Computed values

r²SCAN gives the (041) surface plane of orthorhombic ZrSb in Cmcm, #63 a surface formation energy of 1.12 J m-2.

r²SCAN predicts that the (11-21) surface plane of trigonal Cu₂ThN₂ in P-3m1, #164 (remark: perhaps lowered by a distortion) has a surface formation energy of 0.59 J m-2.

GGA-PBE predicts that the (0001) surface plane of trigonal NaPa₂As₃ in P-3m1, #164 (alternative slab cut) has a surface formation energy of 0.58 J m-2.

r2SCAN+rVV10 predicts that the (111) surface plane of tetragonal KPdTe in P4/nmm, #129 (remark: perhaps lowered by a distortion) has a surface formation energy of 0.22 J m-2.

r2SCAN+rVV10 gives the (0001) surface plane of hexagonal CsHf₃SnSb₄ in P6/mmm, #191 a surface formation energy of 0.26 J m-2.

optB86b-vdW gives the (001) surface plane of monoclinic TlPb₂O₂Br₃ in C2/m, #12 (alternative slab cut) (remark: may be polar) a surface formation energy of 0.47 J m-2.

GGA-PBE predicts that the (010) surface plane of orthorhombic Ba₂La₇In₃O₃ in Cmmm, #65 (alternative slab cut) has a surface formation energy of 0.66 J m-2.

r²SCAN gives the (121) surface plane of orthorhombic W₂NiB₂ in Immm, #71 (spin-restricted) a surface formation energy of 3.32 J m-2.

r²SCAN gives the (100) surface of AgO in Fm-3m a surface formation energy of 0.45 J m-2.

r2SCAN+rVV10 predicts that the (11-20) surface of Th2Os in P6/mmm (another cut) has a surface formation energy of 1.19 J m-2.

r²SCAN gives the (001) surface plane of tetragonal ZrIr₅AuAl₃ in P4/mmm, #123 a surface formation energy of 2.47 J m-2.

r2SCAN+rVV10 predicts that the (110) surface plane of cubic YbScAu₂ in Fm-3m, #225 has a surface formation energy of 1.18 J m-2.